Relaxed structures from a DFT study of these cases:
- C on Si's site with added H near the interface of pseudomorphic Si0.75Ge0.25 on Si(001)
- C on Si's site near the interface of pseudomorphic Si0.75Ge0.25 on Si(001)

They can include metastable forms and reference structures, such as a clean host or a free molecule. Learned potentials proposed many of the starting structures, and made any amorphous part.

A periodic cell (CGe30HSi209, charge +1), relaxed in r2SCAN:
241
Lattice="12.174 0 0 0 12.174 0 0 0 32.9198" pbc="T T T"
Si 7.912 0.606 0.692
Si 11.561 1.86 0.698
Si 3.035 3.039 0.717
Si 6.679 4.294 0.693
Ge 10.343 5.481 0.719
Si 1.829 6.693 0.718
Si 5.468 7.933 0.713
Ge 9.12 9.142 0.72
Ge 0.626 10.316 0.699
Si 4.265 11.573 0.724
Ge 0.009 0.034 2.095
Si 3.652 1.226 2.092
Ge 7.308 2.452 2.086
Si 10.967 3.641 2.111
Si 2.404 4.857 2.071
Si 6.105 6.116 2.061
Si 9.751 7.316 2.125
Si 1.231 8.491 2.119
Si 4.856 9.748 2.096
Si 8.471 10.988 2.094
Ge 4.246 5.508 3.444
Si 7.91 6.721 3.442
Si 1.851 0.63 3.482
Si 5.466 1.814 3.465
Si 9.158 3.043 3.48
Si 0.598 4.284 3.471
Si 11.58 7.902 3.485
Si 3.039 9.155 3.479
Si 6.669 10.368 3.471
Ge 10.301 11.583 3.506
Si 6.088 0.024 4.847
Si 3.607 7.331 4.846
Si 7.297 8.53 4.796
Si 10.968 9.72 4.832
Si 2.465 10.999 4.841
Si 9.717 1.263 4.902
Ge 1.195 2.451 4.895
Ge 4.865 3.639 4.884
Ge 8.529 4.891 4.86
Si 12.172 6.084 4.869
Si 7.881 0.675 6.231
Si 1.821 6.689 6.233
Ge 5.478 7.897 6.203
Ge 9.134 9.088 6.213
Ge 0.61 10.393 6.224
Si 4.261 11.663 6.216
Si 11.511 1.852 6.301
Si 3.028 3.064 6.295
Si 6.703 4.268 6.268
Si 10.373 5.474 6.266
Si 7.301 2.468 7.644
Si 2.424 4.885 7.64
Si 6.075 6.07 7.628
Si 9.718 7.256 7.636
Si 1.181 8.508 7.571
Ge 4.882 9.81 7.582
Ge 8.557 11.006 7.599
Si 12.165 0.044 7.653
Si 3.67 1.268 7.664
Si 10.923 3.677 7.684
Si 1.826 0.654 8.994
Si 5.489 1.938 9.038
Si 0.606 4.275 9.014
Si 4.271 5.448 8.997
Si 7.893 6.646 8.989
Ge 11.551 7.923 9.018
Ge 2.982 9.209 8.956
Si 6.701 10.432 8.962
Si 10.37 11.596 9.04
Si 9.077 3.08 9.065
Ge 7.359 8.563 10.322
Ge 6.123 0.07 10.382
Si 9.726 1.237 10.385
Si 1.247 2.463 10.372
Si 0.028 6.08 10.397
Ge 3.587 7.278 10.36
Si 10.939 9.768 10.421
Si 2.353 11.002 10.38
Si 4.902 3.731 10.495
Si 8.417 4.892 10.47
Si 5.351 8.289 11.492
Ge 10.329 5.511 11.747
Ge 4.208 11.623 11.729
Si 7.948 0.66 11.8
Ge 11.593 1.803 11.759
Si 3.045 3.057 11.762
Si 1.804 6.668 11.819
Si 9.128 9.168 11.806
Si 0.592 10.34 11.779
Si 6.643 4.411 12.022
H 5.884 6.668 12.754
Si 9.581 7.284 13.144
Si 1.182 8.506 13.133
Si 3.622 1.254 13.172
Si 7.339 2.474 13.171
Ge 11.004 3.672 13.192
Si 2.571 4.885 13.16
Ge 4.839 9.762 13.229
Si 8.519 10.989 13.161
Si 0.009 12.134 13.17
C 6.182 5.79 13.379
Si 4.536 5.446 14.431
Si 7.704 6.515 14.425
Si 1.835 0.557 14.523
Si 0.726 4.27 14.521
Ge 11.475 7.903 14.509
Si 10.356 11.538 14.525
Ge 5.504 1.792 14.55
Si 9.142 3.047 14.56
Si 2.979 9.065 14.557
Si 6.743 10.328 14.56
Si 3.742 7.235 15.834
Si 7.274 8.416 15.833
Ge 9.736 1.192 15.925
Ge 1.246 2.409 15.916
Si 4.912 3.657 15.92
Si 8.504 4.852 15.901
Ge 0.027 6.056 15.921
Si 10.934 9.742 15.92
Si 2.431 10.918 15.905
Si 6.092 12.112 15.941
Si 1.911 6.67 17.248
Si 9.102 9.065 17.226
Si 7.891 0.566 17.308
Si 11.574 1.81 17.313
Si 3.093 3.048 17.286
Si 6.717 4.233 17.298
Si 10.326 5.452 17.275
Si 5.484 7.901 17.266
Si 0.603 10.329 17.269
Si 4.252 11.528 17.277
Si 3.672 1.201 18.632
Si 10.946 3.637 18.647
Si 2.454 4.856 18.645
Si 6.096 6.072 18.636
Si 9.743 7.282 18.629
Si 1.255 8.497 18.609
Si 4.871 9.714 18.643
Si 8.51 10.894 18.623
Si 0.009 12.148 18.647
Si 7.309 2.405 18.659
Si 1.839 0.597 19.995
Si 5.483 1.803 20.014
Si 9.133 3.016 20.014
Si 0.612 4.253 19.992
Si 4.275 5.465 20.008
Si 7.92 6.679 20
Si 11.588 7.888 19.971
Si 3.049 9.114 20.004
Si 6.695 10.32 20.006
Si 10.344 11.524 19.984
Si 10.972 9.711 21.348
Si 9.742 1.181 21.357
Si 1.22 2.423 21.354
Si 4.874 3.636 21.367
Si 8.524 4.851 21.364
Si 0.006 6.074 21.356
Si 3.658 7.29 21.367
Si 7.309 8.499 21.368
Si 2.445 10.945 21.361
Si 6.095 12.15 21.368
Si 7.919 0.588 22.727
Si 11.569 1.806 22.715
Si 3.043 3.033 22.722
Si 6.7 4.245 22.728
Si 10.353 5.465 22.719
Si 1.828 6.684 22.723
Si 5.482 7.898 22.729
Si 9.143 9.111 22.718
Si 0.614 10.336 22.717
Si 4.267 11.55 22.728
Si 3.654 1.207 24.083
Si 7.31 2.418 24.086
Si 10.959 3.636 24.078
Si 2.435 4.858 24.085
Si 6.09 6.072 24.089
Si 9.745 7.289 24.085
Si 1.221 8.512 24.084
Si 4.875 9.726 24.089
Si 8.532 10.938 24.085
Si 0.005 12.161 24.083
Si 1.828 0.601 25.446
Si 5.48 1.816 25.445
Si 9.134 3.032 25.445
Si 0.608 4.251 25.444
Si 4.261 5.468 25.447
Si 7.917 6.684 25.447
Si 11.568 7.905 25.447
Si 3.045 9.123 25.447
Si 6.702 10.336 25.447
Si 10.353 11.557 25.448
Si 9.743 1.21 26.812
Si 1.219 2.429 26.809
Si 4.871 3.642 26.807
Si 8.523 4.857 26.809
Si 0 6.079 26.808
Si 3.653 7.296 26.806
Si 7.309 8.511 26.809
Si 10.96 9.732 26.81
Si 2.438 10.951 26.807
Si 6.089 12.164 26.807
Si 7.911 0.604 28.17
Si 11.568 1.825 28.174
Si 3.046 3.04 28.17
Si 6.693 4.253 28.17
Si 10.346 5.471 28.17
Si 1.827 6.693 28.168
Si 5.479 7.905 28.165
Si 9.132 9.128 28.172
Si 0.613 10.345 28.169
Si 4.261 11.561 28.171
Si 3.653 1.217 29.535
Si 7.299 2.429 29.535
Si 10.958 3.651 29.54
Si 2.438 4.87 29.53
Si 6.08 6.081 29.53
Si 9.735 7.298 29.528
Si 1.222 8.521 29.531
Si 4.873 9.732 29.525
Si 8.521 10.957 29.535
Si 0.006 12.172 29.531
Si 1.828 0.61 30.898
Si 5.473 1.828 30.904
Si 9.124 3.041 30.895
Si 0.616 4.266 30.896
Si 4.256 5.481 30.901
Si 7.903 6.698 30.887
Si 11.564 7.909 30.883
Si 3.053 9.126 30.893
Si 6.69 10.351 30.893
Si 10.351 11.574 30.889
Si 8.496 4.869 32.242
Si 7.276 8.518 32.248
Si 10.953 9.738 32.227
Si 2.472 10.962 32.247
Si 6.083 0 32.264
Si 9.741 1.221 32.263
Si 1.219 2.439 32.26
Si 4.856 3.656 32.268
Si 0.02 6.101 32.252
Si 3.65 7.306 32.272

A periodic cell (CGe30HSi209, charge +1), relaxed in r2SCAN:
241
Lattice="12.174 0 0 0 12.174 0 0 0 32.9198" pbc="T T T"
Si 7.918 0.59 0.695
Si 11.565 1.847 0.699
Si 3.037 3.025 0.715
Si 6.68 4.278 0.695
Ge 10.342 5.466 0.721
Si 1.829 6.679 0.712
Si 5.47 7.917 0.706
Ge 9.122 9.127 0.716
Ge 0.63 10.302 0.692
Si 4.271 11.558 0.716
Ge 0.017 0.016 2.091
Si 3.662 1.205 2.084
Ge 7.309 2.433 2.09
Si 10.966 3.622 2.115
Si 2.404 4.843 2.065
Si 6.106 6.101 2.059
Si 9.752 7.302 2.125
Si 1.23 8.474 2.112
Si 4.858 9.729 2.088
Si 8.48 10.967 2.096
Ge 4.249 5.485 3.439
Si 7.913 6.697 3.441
Si 1.869 0.593 3.472
Si 5.471 1.782 3.469
Si 9.162 3.008 3.488
Si 0.603 4.267 3.467
Si 11.583 7.885 3.484
Si 3.044 9.122 3.468
Si 6.674 10.336 3.462
Ge 10.321 11.547 3.506
Si 3.613 7.304 4.844
Si 7.299 8.504 4.797
Si 2.47 10.955 4.832
Si 6.088 12.155 4.845
Si 9.722 1.215 4.905
Ge 1.215 2.423 4.867
Ge 4.867 3.613 4.878
Ge 8.535 4.864 4.856
Si 0.007 6.071 4.866
Si 10.988 9.694 4.852
Si 7.89 0.589 6.235
Si 1.828 6.672 6.235
Ge 5.481 7.867 6.205
Ge 9.138 9.065 6.211
Si 4.269 11.581 6.209
Si 11.546 1.797 6.266
Si 3.031 3.037 6.29
Si 6.708 4.236 6.259
Si 10.381 5.455 6.256
Ge 0.645 10.338 6.251
Si 0.009 0.008 7.649
Si 3.642 1.197 7.61
Si 7.309 2.412 7.603
Si 10.985 3.635 7.622
Si 2.431 4.869 7.636
Si 6.084 6.035 7.624
Si 9.725 7.241 7.631
Si 1.243 8.471 7.627
Ge 4.883 9.754 7.618
Ge 8.523 10.928 7.659
Si 5.494 1.777 8.946
Si 1.839 0.606 9.006
Si 9.155 2.967 8.953
Si 0.617 4.255 9.014
Si 4.27 5.445 8.993
Si 7.894 6.644 8.979
Ge 11.56 7.903 9.011
Si 10.385 11.548 9.025
Ge 3.055 9.09 9.066
Si 6.694 10.265 9.056
Si 4.822 3.587 10.327
Si 8.56 4.828 10.295
Si 9.755 1.192 10.369
Si 1.263 2.443 10.368
Si 0.019 6.068 10.395
Si 10.955 9.747 10.419
Si 2.382 10.958 10.389
Ge 6.109 12.15 10.382
Ge 3.725 7.214 10.52
Ge 7.271 8.412 10.492
Si 6.825 3.847 11.435
Si 7.959 0.59 11.755
Ge 11.601 1.798 11.754
Si 3.051 3.048 11.783
Ge 10.318 5.511 11.76
Si 1.797 6.667 11.804
Si 9.132 9.156 11.778
Si 0.6 10.335 11.78
Ge 4.22 11.548 11.776
Si 5.535 7.719 12.062
H 6.288 5.467 12.8
Si 1.187 8.51 13.139
Si 3.618 1.226 13.154
Si 7.353 2.41 13.158
Ge 11.011 3.677 13.181
Si 2.561 4.917 13.157
Si 9.567 7.317 13.15
Ge 4.855 9.692 13.221
Si 8.515 10.959 13.17
Si 0.006 12.135 13.168
C 5.992 6.356 13.407
Si 4.454 5.668 14.444
Si 7.631 6.738 14.444
Si 1.82 0.592 14.523
Ge 5.463 1.865 14.531
Si 9.127 3.112 14.534
Si 0.722 4.298 14.521
Ge 11.469 7.929 14.507
Si 10.341 11.571 14.52
Si 2.967 9.13 14.571
Si 6.7 10.394 14.569
Si 8.425 4.946 15.836
Si 6.073 0.02 15.934
Ge 9.712 1.245 15.909
Ge 1.233 2.444 15.913
Si 4.906 3.787 15.855
Ge 0.006 6.087 15.92
Si 3.655 7.336 15.909
Si 7.271 8.554 15.908
Si 10.923 9.778 15.92
Si 2.41 10.97 15.913
Si 3.096 3.118 17.245
Si 10.274 5.497 17.235
Si 7.875 0.622 17.306
Si 11.553 1.857 17.304
Si 6.693 4.293 17.28
Si 1.852 6.719 17.292
Si 5.459 7.963 17.287
Si 9.108 9.14 17.268
Si 0.584 10.375 17.273
Si 4.237 11.587 17.273
Si 12.158 0.022 18.645
Si 3.661 1.267 18.612
Si 7.289 2.463 18.647
Si 10.911 3.688 18.625
Si 2.436 4.893 18.646
Si 6.076 6.123 18.636
Si 9.725 7.319 18.628
Si 1.216 8.551 18.633
Si 8.5 10.964 18.642
Si 4.852 9.776 18.653
Si 1.825 0.649 19.978
Si 5.469 1.85 20.006
Si 9.114 3.062 20.008
Si 0.585 4.289 19.979
Si 4.258 5.505 20.006
Si 7.903 6.719 20
Si 11.559 7.926 19.985
Si 3.029 9.161 20.008
Si 6.682 10.368 20.012
Si 10.332 11.578 19.999
Si 1.197 2.462 21.346
Si 6.078 0.023 21.367
Si 9.725 1.231 21.362
Si 4.86 3.675 21.366
Si 8.508 4.891 21.363
Si 12.166 6.107 21.356
Si 3.642 7.33 21.364
Si 7.294 8.54 21.367
Si 10.947 9.751 21.354
Si 2.427 10.995 21.355
Si 7.904 0.624 22.728
Si 11.555 1.841 22.717
Si 3.026 3.065 22.715
Si 6.687 4.277 22.727
Si 10.341 5.494 22.719
Si 1.817 6.713 22.721
Si 5.469 7.929 22.727
Si 9.125 9.145 22.723
Si 0.6 10.37 22.713
Si 4.251 11.586 22.724
Si 12.163 0.016 24.082
Si 3.638 1.238 24.08
Si 7.297 2.449 24.087
Si 10.948 3.666 24.081
Si 2.424 4.886 24.083
Si 6.078 6.102 24.088
Si 9.733 7.317 24.084
Si 1.21 8.542 24.078
Si 4.861 9.757 24.084
Si 8.515 10.97 24.086
Si 1.817 0.622 25.444
Si 5.468 1.838 25.443
Si 9.125 3.053 25.446
Si 0.601 4.273 25.445
Si 4.252 5.488 25.445
Si 7.909 6.705 25.446
Si 11.56 7.926 25.443
Si 3.036 9.144 25.443
Si 6.689 10.358 25.446
Si 10.342 11.578 25.448
Si 6.078 0.01 26.805
Si 9.733 1.228 26.811
Si 1.21 2.446 26.808
Si 4.862 3.661 26.806
Si 8.514 4.876 26.808
Si 12.167 6.098 26.807
Si 3.644 7.315 26.803
Si 7.301 8.53 26.806
Si 10.951 9.749 26.807
Si 2.428 10.969 26.805
Si 7.904 0.615 28.168
Si 11.562 1.835 28.173
Si 3.04 3.049 28.169
Si 6.688 4.262 28.17
Si 10.342 5.481 28.168
Si 1.823 6.703 28.167
Si 5.474 7.915 28.162
Si 9.126 9.138 28.169
Si 0.606 10.354 28.167
Si 4.254 11.572 28.169
Si 0.001 0.005 29.529
Si 3.649 1.224 29.534
Si 7.295 2.436 29.535
Si 10.953 3.658 29.539
Si 2.432 4.876 29.528
Si 6.075 6.087 29.528
Si 9.73 7.305 29.526
Si 1.217 8.528 29.529
Si 4.869 9.739 29.521
Si 8.517 10.964 29.531
Si 1.826 0.608 30.895
Si 5.473 1.825 30.904
Si 9.123 3.039 30.895
Si 0.614 4.264 30.894
Si 4.254 5.478 30.899
Si 7.901 6.695 30.885
Si 11.561 7.906 30.88
Si 3.052 9.124 30.888
Si 6.69 10.348 30.888
Si 10.349 11.573 30.887
Si 8.493 4.864 32.242
Si 7.274 8.513 32.244
Si 10.951 9.733 32.223
Si 2.472 10.958 32.242
Si 9.742 1.216 32.264
Si 1.218 2.434 32.258
Si 4.855 3.651 32.267
Si 0.015 6.095 32.25
Si 3.647 7.302 32.267
Si 6.088 12.167 32.262

A periodic cell (CGe30HSi209, charge +1), relaxed in HSE06:
241
Lattice="12.174 0 0 0 12.174 0 0 0 32.9198" pbc="T T T"
Si 7.92 0.59 0.69
Si 11.567 1.849 0.694
Si 3.039 3.024 0.712
Si 6.682 4.28 0.689
Ge 10.345 5.466 0.718
Si 1.831 6.678 0.708
Si 5.471 7.919 0.703
Ge 9.124 9.128 0.713
Ge 0.634 10.301 0.688
Si 4.274 11.558 0.713
Ge 0.02 0.017 2.089
Si 3.664 1.205 2.08
Ge 7.312 2.434 2.085
Si 10.97 3.622 2.113
Si 2.405 4.842 2.06
Si 6.109 6.103 2.053
Si 9.756 7.303 2.124
Si 1.233 8.471 2.11
Si 4.86 9.729 2.085
Si 8.479 10.969 2.093
Ge 4.251 5.486 3.435
Si 7.915 6.699 3.437
Si 1.874 0.596 3.471
Si 5.473 1.78 3.466
Si 9.166 3.007 3.487
Si 0.605 4.268 3.465
Si 11.587 7.884 3.483
Si 3.046 9.122 3.465
Si 6.674 10.337 3.459
Ge 10.321 11.548 3.506
Si 3.613 7.305 4.842
Si 7.301 8.503 4.791
Si 10.993 9.692 4.849
Si 2.474 10.956 4.828
Si 6.091 12.155 4.842
Si 9.723 1.217 4.907
Ge 1.218 2.424 4.869
Ge 4.869 3.612 4.877
Ge 8.539 4.865 4.854
Si 0.01 6.07 4.866
Si 7.89 0.591 6.234
Si 1.83 6.671 6.235
Ge 5.483 7.868 6.204
Ge 9.14 9.063 6.209
Si 4.271 11.585 6.205
Si 11.546 1.799 6.269
Si 3.033 3.04 6.294
Si 6.711 4.235 6.259
Si 10.385 5.455 6.258
Ge 0.649 10.341 6.251
Si 3.643 1.197 7.608
Si 7.312 2.411 7.601
Si 10.988 3.636 7.625
Si 2.432 4.871 7.638
Si 6.086 6.032 7.622
Si 9.727 7.238 7.632
Si 1.245 8.47 7.626
Ge 4.886 9.757 7.617
Si 0.012 0.011 7.652
Ge 8.528 10.928 7.657
Si 5.497 1.776 8.944
Si 1.843 0.609 9.007
Si 9.156 2.965 8.954
Si 0.619 4.257 9.017
Si 4.273 5.448 8.995
Si 7.893 6.645 8.977
Ge 11.562 7.905 9.014
Si 10.389 11.55 9.028
Ge 3.057 9.092 9.068
Si 6.698 10.266 9.058
Si 4.815 3.583 10.322
Si 8.57 4.832 10.29
Si 9.759 1.192 10.37
Si 1.269 2.447 10.37
Si 0.022 6.07 10.398
Si 10.957 9.75 10.424
Si 2.38 10.961 10.391
Ge 6.113 12.151 10.384
Ge 3.729 7.216 10.526
Ge 7.274 8.411 10.495
Si 6.839 3.812 11.412
Si 7.965 0.593 11.758
Ge 11.606 1.798 11.757
Si 3.053 3.049 11.79
Ge 10.321 5.516 11.768
Si 1.799 6.667 11.81
Si 9.134 9.161 11.783
Si 0.602 10.335 11.785
Ge 4.221 11.546 11.779
Si 5.54 7.714 12.071
H 6.297 5.459 12.811
Si 1.191 8.511 13.143
Si 3.618 1.224 13.158
Si 7.36 2.407 13.171
Ge 11.018 3.678 13.186
Si 2.567 4.92 13.163
Si 9.565 7.323 13.157
Ge 4.859 9.691 13.231
Si 8.518 10.962 13.175
Si 0.01 12.134 13.174
C 5.998 6.347 13.408
Si 4.461 5.672 14.448
Si 7.629 6.741 14.448
Si 1.821 0.592 14.53
Ge 5.461 1.867 14.539
Si 9.132 3.12 14.543
Si 0.728 4.301 14.528
Ge 11.47 7.934 14.513
Si 10.343 11.574 14.525
Si 2.967 9.131 14.579
Si 6.704 10.398 14.577
Si 8.427 4.953 15.843
Si 6.076 0.021 15.943
Ge 9.712 1.248 15.916
Ge 1.237 2.445 15.921
Si 4.909 3.793 15.863
Ge 0.009 6.09 15.928
Si 3.66 7.339 15.914
Si 7.272 8.556 15.913
Si 10.924 9.784 15.927
Si 2.411 10.972 15.92
Si 10.275 5.5 17.243
Si 7.875 0.624 17.316
Si 11.554 1.859 17.313
Si 3.101 3.121 17.254
Si 6.696 4.296 17.287
Si 1.859 6.721 17.3
Si 5.462 7.966 17.293
Si 9.11 9.141 17.273
Si 0.586 10.379 17.28
Si 4.239 11.588 17.279
Si 3.665 1.27 18.618
Si 10.913 3.691 18.632
Si 6.078 6.126 18.641
Si 9.728 7.322 18.634
Si 1.22 8.554 18.638
Si 8.502 10.964 18.648
Si 12.161 0.025 18.652
Si 7.291 2.466 18.654
Si 2.439 4.896 18.653
Si 4.854 9.779 18.66
Si 1.828 0.652 19.984
Si 5.471 1.852 20.012
Si 9.116 3.064 20.014
Si 0.587 4.292 19.984
Si 4.261 5.507 20.012
Si 7.905 6.722 20.005
Si 11.563 7.929 19.989
Si 3.032 9.164 20.014
Si 6.684 10.37 20.018
Si 10.334 11.579 20.004
Si 6.081 0.025 21.372
Si 9.727 1.232 21.366
Si 1.2 2.464 21.35
Si 4.862 3.678 21.371
Si 8.511 4.893 21.368
Si 12.169 6.11 21.36
Si 3.645 7.332 21.369
Si 7.297 8.542 21.372
Si 10.951 9.753 21.358
Si 2.43 10.998 21.359
Si 7.907 0.626 22.732
Si 11.558 1.843 22.72
Si 3.028 3.067 22.718
Si 6.69 4.279 22.731
Si 10.343 5.497 22.722
Si 1.819 6.716 22.724
Si 5.472 7.931 22.731
Si 9.128 9.146 22.726
Si 0.603 10.372 22.716
Si 4.254 11.589 22.728
Si 12.166 0.018 24.084
Si 3.641 1.241 24.082
Si 7.299 2.451 24.09
Si 10.951 3.668 24.083
Si 2.426 4.888 24.085
Si 6.081 6.104 24.09
Si 9.736 7.319 24.086
Si 1.212 8.544 24.081
Si 4.864 9.759 24.087
Si 8.518 10.972 24.089
Si 1.819 0.624 25.445
Si 5.47 1.84 25.444
Si 9.127 3.055 25.447
Si 0.603 4.275 25.446
Si 4.255 5.49 25.446
Si 7.911 6.706 25.447
Si 11.563 7.928 25.445
Si 3.038 9.146 25.444
Si 6.691 10.36 25.447
Si 10.344 11.58 25.449
Si 6.08 0.011 26.805
Si 9.736 1.23 26.812
Si 1.213 2.448 26.808
Si 4.865 3.662 26.806
Si 8.517 4.877 26.809
Si 12.169 6.1 26.807
Si 3.647 7.316 26.802
Si 7.303 8.531 26.806
Si 10.954 9.751 26.808
Si 2.431 10.971 26.805
Si 7.906 0.616 28.167
Si 11.565 1.837 28.172
Si 3.043 3.051 28.168
Si 6.69 4.263 28.169
Si 10.344 5.481 28.167
Si 1.825 6.704 28.166
Si 5.477 7.916 28.161
Si 9.129 9.139 28.168
Si 0.609 10.356 28.166
Si 4.256 11.573 28.168
Si 0.004 0.007 29.527
Si 3.652 1.225 29.532
Si 7.297 2.436 29.533
Si 10.955 3.659 29.537
Si 2.435 4.878 29.526
Si 6.077 6.088 29.526
Si 9.732 7.306 29.524
Si 1.22 8.529 29.527
Si 4.871 9.74 29.519
Si 8.519 10.965 29.529
Si 1.829 0.61 30.892
Si 5.475 1.827 30.902
Si 9.125 3.039 30.892
Si 0.617 4.265 30.891
Si 4.256 5.479 30.896
Si 7.902 6.696 30.881
Si 11.563 7.907 30.876
Si 3.055 9.125 30.885
Si 6.691 10.349 30.885
Si 10.352 11.575 30.884
Si 8.495 4.865 32.237
Si 0.019 6.095 32.245
Si 7.275 8.514 32.239
Si 10.954 9.734 32.218
Si 2.477 10.959 32.237
Si 9.745 1.217 32.26
Si 1.221 2.436 32.254
Si 4.856 3.652 32.264
Si 3.649 7.302 32.264
Si 6.09 12.168 32.258
